Computed values

Q: What does DFT-r2SCAN give for tetragonal UAsP(001) (P4/nmm, #129) (P-terminated, with U beneath)?
A: The surface energy is 0.8 J/m2.

Task: estimate the DFT-r2SCAN result for tetragonal Mg5Rh4Au(001) (P4/mmm, #123) (terminated by half a layer of Au, with Mg beneath).
Answer: tensile surface stress averaged over directions 1.2 N/m

Task: estimate the DFT-HSE06 result for a defect pair of a vacancy on the silicon sublattice and zirconium on the silicon site in quartz (SiO2) (P3221, #154) (remark: Zr_Si–v_Si(-4) can rearrange into a lower defect; Zr_Si–v_Si(-4) has rearranged away from the named sites; Zr_Si–v_Si(-4) may not be converged; Zr_Si–v_Si can rearrange into a lower defect).
Answer: net spin moment (charge -4) 0 μB

Task: estimate the r2SCAN+rVV10 with HSE06 band edges result for tin on the bismuth site in monoclinic Bi2O2Se (C2/c, #15).
Answer: zero phonon line (hole capture at charge -1) 1.02 eV, relaxation energy (hole capture at charge -1) 0.48 eV, mean phonon energy (hole capture at charge -1) 30 meV, lower bound on the Huang Rhys factor (hole capture at charge -1) 15.7, classical barrier to nonradiative capture (hole capture at charge -1) 0.16 eV and emission peak if radiative (hole capture at charge -1) 0.54 eV

Q: What does r2SCAN+U give for monoclinic FeTaO4(001) (P2/c, #13) (terminated by 2 O, with FeTa beneath)?
A: The filled surface states above valence top is 0.38 eV and the tensile surface stress averaged over directions is 1.0 N/m.

Task: estimate the DD-RSH-CAM result for a vacancy on the oxygen sublattice in tetragonal Ag3BiO3 (I41, #80) (8b (0.04, 0.91, 0.66)).
Answer: transition level above valence band (+2/+1) 1.22 eV, transition level below conduction band (+2/+1) 1.76 eV, transition level above valence band (+1/0) 1.25 eV and transition level below conduction band (+1/0) 1.72 eV

Task: estimate the DFT-r2SCAN result for tetragonal Sc2CoIn(100) (P4/mmm, #123) (terminated by half a layer of Sc, with CoIn beneath).
Answer: work function 3.0 eV

Task: estimate the DFT-r2SCAN result for MoFe2 Laves phase(0001) (P63/mmc, #194) (Mo-terminated, with 3 Fe beneath).
Answer: work function 4.0 eV